- Ta5ReSi2 (P-4m2), interstitial O: r2SCAN meta-GGA (remark: sensitive to the k-mesh) E_bind (single O interstitial) 1.35 eV
- La2InO2 (I4/mmm): r2SCAN meta-GGA magnetization M 0.00 μ_B/atom